First-principles data

crystal, symmetry, system, theory, remark, result, experiment
SiO₂, C2, -2.4% equibiaxial strain in (010), non-SCC DFTB (tight binding), -, lowest optical phonon at the zone centre (negative if imaginary) 48.82 cm⁻¹, -
VTi₃C₂Si₂, P3m1, at the lattice parameters of Ti₃VC₂Ge₂, MS1, -, calculated band gap 0.00 eV, -
rhombohedral WS₂, -, at p = 2 GPa, GFN1-xTB (tight binding), -, calculated smallest direct gap 2.074 eV, "WS2 (3R, R3m) at ambient pressure: smallest direct gap = 2.06 eV (77 K, A exciton transition energy, exciton binding not added)"
Zn₂SrCs₂Se₃S, Cm, -, r²SCAN+rVV10, -, formation energy -1.44 eV/atom, -
Mg₆S₅Se, P3̄m1, -, TASK, -, electron effective mass 0.38 m_e, -
CrMn2Ni, P4/mmm, -0.75% uniaxial strain along [100], r²SCAN, doubtful, lowest optical phonon at the zone centre (negative if imaginary) 176.7 cm⁻¹, -
VMoN, P4/nmm, on the lattice of NbMoN, r²SCAN, -, mean distance to the nearest neighbour 2.112 Å; mean distance from the V site to its 5 nearest neighbours 2.189 Å, -
Ir₂YCa, P4/mmm, -, SG4, without LO-TO splitting, highest zone-center phonon 263 cm-1, -
OsTiTe, F4̄3m, -, PET-OMAD-S (machine-learned potential), -, shear modulus (Hill average) 33.31 GPa; Young's modulus (Hill average) 94.26 GPa; elastic constant C11 231.8 GPa; elastic constant C12 161.5 GPa; elastic constant C44 32.14 GPa; Poisson's ratio (Hill average) 0.415, -
Cu₃Ru₅, Amm2, -, MACE-MPA-0 (machine-learned potential), -, volume 13.1 Å³/atom, -
YBiO4, C2/c, -, GGA-PBEsol, -, electron effective mass 0.31 m_e, -
Sr3TiAl2O9, P-3m1, -, MACE-MPA-0 (machine-learned potential), -, elastic constant C44 78.53 GPa; Poisson's ratio (Hill average) 0.290; longitudinal speed of sound in a polycrystal 7.336 km/s; transverse speed of sound in a polycrystal 3.991 km/s; elastic Debye temperature 584.6 K, -
GaLi₃, Fm3̄m, -2.4% equibiaxial strain in (110), MVS, -, density of states within about 0.2 eV of the Fermi level 0.358 states/eV per atom; mean Fermi velocity 8.864 10⁵ m/s, -
Rh₃HfTi₂, P4/mmm, -, HSEsol, -, calculated band gap 0.00 eV, -
CdCuAgGeS₄, I4̄, -, PET-MAD-S 1.6 (machine-learned potential), without LO-TO splitting, highest zone-center phonon 349 cm-1, -
NbNiAs, P-62m, -, GGA-PBEsol, -, calculated band gap 0.00 eV, -